{"compound": "Hf2S7SeZr2", "space_group": "Cm", "method": "r2SCAN+D3(BJ)", "mean interlayer spacing ⟨d⟩ [Å]": 5.909}
{"compound": "K2IrF6 (potassium hexafluoroiridate(IV))", "space_group": "P-3m1", "system": "neutral H interstitial, 27-atom cell", "method": "GAM", "calculated maximum gap around the Fermi energy [eV]": 2.078, "calculated ε(lowest unoccupied) − ε(highest occupied) [eV]": 0.000}